[rev-vdW-DF2] Ag on Pd's site beside a vacancy of Se in free-standing monolayer PdSe2 (pentagonal) (remark: not checked against measurements): binding energy Eb (isolated defects minus complex) for neutral pair from neutral constituents = 0.63 eV
[DFT-HSE06] Cl_Se + V_Se (same atomic plane) in a free-standing 2H-WSe2 ML (remark: not checked against measurements): binding energy Eb (isolated defects minus complex) for neutral pair from neutral constituents = 0.56 eV